Calculated properties

orthorhombic YScPdCu [#38]
functional: r2SCAN meta-GGA
second-order elastic constant C11: 122 GPa
second-order elastic constant C12: 69.2 GPa
second-order elastic constant C13: 85.8 GPa
second-order elastic constant C22: 97.1 GPa
second-order elastic constant C23: 69.8 GPa
second-order elastic constant C33: 124 GPa

tetragonal LaZrIn6 [#123]
functional: r2SCAN meta-GGA
second-order elastic constant C11: 103 GPa
second-order elastic constant C12: 48.0 GPa
second-order elastic constant C13: 46.8 GPa
second-order elastic constant C33: 104 GPa
second-order elastic constant C44: 30.7 GPa
second-order elastic constant C66: 27.4 GPa

triclinic C9H8MnO8 [#2]
functional: r²SCAN+rVV10
second-order elastic constant C24: 13.5 GPa
second-order elastic constant C25: 3.4 GPa
second-order elastic constant C26: -3.6 GPa
second-order elastic constant C34: 5.3 GPa
second-order elastic constant C35: 4.9 GPa
second-order elastic constant C36: -3.0 GPa

Cu3Mn(SeO3)4 [P-1]
functional: r²SCAN+U
second-order elastic constant C11: 107 GPa
second-order elastic constant C12: 22.2 GPa
second-order elastic constant C13: 57.1 GPa
second-order elastic constant C22: 113 GPa
second-order elastic constant C23: 44.5 GPa
second-order elastic constant C33: 133 GPa

monoclinic CoMn2O6 [#12]
functional: r²SCAN+U+rVV10
second-order elastic constant C44: 98.3 GPa
second-order elastic constant C55: 66.7 GPa
second-order elastic constant C66: 44.0 GPa
second-order elastic constant C15: 26.5 GPa
second-order elastic constant C25: 28.2 GPa
second-order elastic constant C35: 104 GPa

InSn2Se3 [Immm]
functional: r²SCAN+rVV10
second-order elastic constant C11: 85.4 GPa
second-order elastic constant C12: 20.7 GPa
second-order elastic constant C13: 58.5 GPa
second-order elastic constant C22: 139 GPa
second-order elastic constant C23: 21.1 GPa
second-order elastic constant C33: 86.7 GPa

hexagonal Sr2CuAgAs2 [#187]
functional: r2SCAN meta-GGA
second-order elastic constant C11: 138 GPa
second-order elastic constant C12: 46.1 GPa
second-order elastic constant C13: 26.7 GPa
second-order elastic constant C33: 81.0 GPa
second-order elastic constant C44: 33.4 GPa

monoclinic Y6NiSe5 [#12]
functional: r2SCAN meta-GGA
second-order elastic constant C11: 125 GPa
second-order elastic constant C12: 32.9 GPa
second-order elastic constant C13: 43.8 GPa
second-order elastic constant C22: 125 GPa
second-order elastic constant C23: 42.9 GPa
second-order elastic constant C33: 111 GPa

tetragonal Sc3SnO [#127]
functional: r2SCAN meta-GGA
second-order elastic constant C11: 217 GPa
second-order elastic constant C12: 47.2 GPa
second-order elastic constant C13: 75.3 GPa
second-order elastic constant C33: 123 GPa
second-order elastic constant C44: 45.5 GPa
second-order elastic constant C66: 61.3 GPa

orthorhombic La4PtGa3 [#25]
functional: r2SCAN meta-GGA
second-order elastic constant C11: 80.9 GPa
second-order elastic constant C12: 36.7 GPa
second-order elastic constant C13: 43.8 GPa
second-order elastic constant C22: 82.6 GPa
second-order elastic constant C23: 52.7 GPa
second-order elastic constant C33: 91.3 GPa

orthorhombic CsFeS2 [#71]
functional: r²SCAN+rVV10
remark: elastically unstable
second-order elastic constant C11: 67.6 GPa
second-order elastic constant C12: 7.2 GPa
second-order elastic constant C13: 15.9 GPa
second-order elastic constant C22: 48.7 GPa
second-order elastic constant C23: 6.4 GPa
second-order elastic constant C33: 27.5 GPa

LaPtGaAl2 [I4mm]
functional: r2SCAN meta-GGA
second-order elastic constant C11: 165 GPa
second-order elastic constant C12: 48.1 GPa
second-order elastic constant C13: 76.5 GPa
second-order elastic constant C33: 166 GPa
second-order elastic constant C44: 51.6 GPa
second-order elastic constant C66: 52.8 GPa

monoclinic Fe3Ge2O8 [#14]
functional: r²SCAN+U
second-order elastic constant C11: 217 GPa
second-order elastic constant C12: 89.1 GPa
second-order elastic constant C13: 93.8 GPa
second-order elastic constant C22: 237 GPa
second-order elastic constant C23: 117 GPa
second-order elastic constant C33: 222 GPa

tetragonal La8RuRh5 [#82]
functional: r2SCAN meta-GGA
second-order elastic constant C11: 95.1 GPa
second-order elastic constant C12: 46.3 GPa
second-order elastic constant C13: 43.6 GPa
second-order elastic constant C33: 91.9 GPa
second-order elastic constant C44: 13.6 GPa
second-order elastic constant C66: 14.6 GPa

orthorhombic Cu2SiS3 [#36]
functional: r2SCAN meta-GGA
second-order elastic constant C11: 142 GPa
second-order elastic constant C12: 64.7 GPa
second-order elastic constant C13: 50.0 GPa
second-order elastic constant C22: 142 GPa
second-order elastic constant C23: 51.4 GPa
second-order elastic constant C33: 179 GPa

ZnZrNb2O8 [P2]
functional: r2SCAN meta-GGA
second-order elastic constant C46: -10.5 GPa

trigonal Sr10(PO4)6S [#147]
functional: r2SCAN meta-GGA
second-order elastic constant C11: 126 GPa
second-order elastic constant C12: 45.6 GPa
second-order elastic constant C13: 52.4 GPa
second-order elastic constant C33: 152 GPa
second-order elastic constant C44: 40.6 GPa
second-order elastic constant C14: -1.1 GPa

Ti8TaNb6 [R-3]
functional: r2SCAN meta-GGA
second-order elastic constant C11: 161 GPa
second-order elastic constant C12: 125 GPa
second-order elastic constant C13: 110 GPa
second-order elastic constant C33: 148 GPa
second-order elastic constant C44: 20.6 GPa
second-order elastic constant C14: 2.8 GPa

monoclinic Pt2RhS6 [#12]
functional: r²SCAN+rVV10
second-order elastic constant C46: 10.0 GPa

La2PdSi2 [C2/m]
functional: r2SCAN meta-GGA
second-order elastic constant C44: 41.1 GPa
second-order elastic constant C55: 38.4 GPa
second-order elastic constant C66: 30.5 GPa
second-order elastic constant C15: -4.8 GPa
second-order elastic constant C25: -7.7 GPa
second-order elastic constant C35: -22.7 GPa

cubic CmO2 [#225]
functional: r2SCAN meta-GGA
second-order elastic constant C11: 293 GPa
second-order elastic constant C12: 103 GPa
second-order elastic constant C44: 33.0 GPa

trigonal MgSnVF6 [#163]
functional: r²SCAN+U
second-order elastic constant C11: 118 GPa
second-order elastic constant C12: 68.7 GPa
second-order elastic constant C13: 60.4 GPa
second-order elastic constant C33: 75.0 GPa
second-order elastic constant C44: 32.3 GPa
second-order elastic constant C15: 8.7 GPa

monoclinic Ag2GaTe3 [#9]
functional: r²SCAN+rVV10
second-order elastic constant C11: 65.8 GPa
second-order elastic constant C12: 42.4 GPa
second-order elastic constant C13: 40.1 GPa
second-order elastic constant C22: 71.1 GPa
second-order elastic constant C23: 37.9 GPa
second-order elastic constant C33: 68.2 GPa

Zn2Mn9O13 [P-1]
functional: r²SCAN+U
second-order elastic constant C11: 184 GPa
second-order elastic constant C12: 126 GPa
second-order elastic constant C13: 70.3 GPa
second-order elastic constant C22: 246 GPa
second-order elastic constant C23: 127 GPa
second-order elastic constant C33: 194 GPa

rhombohedral MnHf4(PO4)6 [#148]
functional: r²SCAN+U
second-order elastic constant C15: -1.1 GPa

orthorhombic Rb2Pt3S4 [#69]
functional: r²SCAN+rVV10
second-order elastic constant C11: 72.5 GPa
second-order elastic constant C12: 47.4 GPa
second-order elastic constant C13: 13.4 GPa
second-order elastic constant C22: 76.2 GPa
second-order elastic constant C23: 20.7 GPa
second-order elastic constant C33: 33.2 GPa

SrNiSn3 [I4mm]
functional: r2SCAN meta-GGA
second-order elastic constant C11: 98.9 GPa
second-order elastic constant C12: 49.9 GPa
second-order elastic constant C13: 46.0 GPa
second-order elastic constant C33: 104 GPa
second-order elastic constant C44: 28.6 GPa
second-order elastic constant C66: 34.7 GPa

monoclinic BaAs2Se4 [#9]
functional: r²SCAN+rVV10
second-order elastic constant C44: 12.3 GPa
second-order elastic constant C55: 10.5 GPa
second-order elastic constant C66: 8.5 GPa
second-order elastic constant C15: 1.4 GPa
second-order elastic constant C25: 1.7 GPa
second-order elastic constant C35: 2.1 GPa

monoclinic Zn8Ga2Al [#12]
functional: r2SCAN meta-GGA
second-order elastic constant C46: -1.9 GPa

La2Mg3Co2Al [Cm]
functional: r2SCAN meta-GGA
second-order elastic constant C11: 96.9 GPa
second-order elastic constant C12: 25.4 GPa
second-order elastic constant C13: 34.9 GPa
second-order elastic constant C22: 91.4 GPa
second-order elastic constant C23: 48.1 GPa
second-order elastic constant C33: 71.7 GPa

monoclinic CrNbMoO6 [#15]
functional: r²SCAN+U
second-order elastic constant C44: 71.9 GPa
second-order elastic constant C55: 136 GPa
second-order elastic constant C66: 97.9 GPa
second-order elastic constant C15: 9.0 GPa
second-order elastic constant C25: -1.3 GPa
second-order elastic constant C35: 11.4 GPa

monoclinic Tb2Al3Si2 [#12]
functional: r2SCAN meta-GGA
second-order elastic constant C46: 1.1 GPa